[PET-MAD-S 1.6 (machine-learned potential)] In6N3PAs2 in P3m1, P3m1 order with 33% unlike pairs: cell volume per atom = 21 A^3/atom
[PET-OMat-S (machine-learned potential)] In4AlSb5 in Cm: cell volume per atom = 35 A^3/atom
[PBEsol] half-Heusler TiNiGe: E_form = -0.7 eV per atom
[HSEsol] NiPtCuAl3 in Pmm2: calculated energy band gap = 0.0 eV
[HSE06] Li2Ba2SbBi in P-6m2, applied [0001]–[11-20] shear of +1.5%: calculated energy band gap = 1.2 eV
[HSE06+BSE] PbGeTeO6 in P-6c2, lattice fixed to that of BaGeTeO6: refractive index at λ = 589 nm from the Bethe–Salpeter equation = 2.157
[PBEsol] MnAu2Al in Pmmm, lattice fixed to that of MnAu2Ga: average nearest-neighbor distance = 2.747 Å, avg. NN distance at the Al site (12 neighbors) = 2.836 Å
[PET-OMat-S (machine-learned potential)] TaNi3Si2 in C2/m: cell volume per atom = 13 A^3/atom
[HSE06@PBE] K4ZnAsP in R3m: calculated smallest valence-to-conduction band gap at the same k-point = 1.526 eV
[LDA] Fe6Si in R-3m, no spin: DOS within ~0.2 eV of EF = 2.714 states/eV per atom
[MS2] VMoP2 in P-6m2: DOS within ~0.4 eV of EF = 0.522 states/eV per atom
[PBEsol] FeCo2PtN in P4/mmm, ε_biax = +2% in the (001) plane: cell volume per atom = 11 A^3/atom